First-principles data

When Ru$_{3}$Ti$_{4}$ (No. 148) is calculated with DFT (r2SCAN), the V/N is 15 Å³/atom. We ran r2SCAN+rVV10 on TaNaTe$_{2}$ (No. 194) and found that its V/N is 25 Å³/atom. When AlIrBr2Cl4 (C2/c) is calculated with r2SCAN+rVV10, the V/N is 24 Å³/atom. When MoMn$_{3}$N$_{4}$ (No. 215) is calculated with DFT (r2SCAN), the V/N is 12 Å³/atom.